First-principles data

Q: What does r²SCAN give for asymmetric high-angle grain boundary in bcc Mo, Σ33 (-2 -13 5)/(-3 -3 2), 33.6°, with interstitial O impurity (90 sites prescreened with a machine-learned potential, this one at rank 47 from the most stable, 0.72 solute atoms per square nanometre)?
A: The minimum O-Mo internuclear distance is 1.98 Å, the Q_Bader of solute O is -1.26 e and the Voronoi cell volume of the O solute is 11.3 Å3.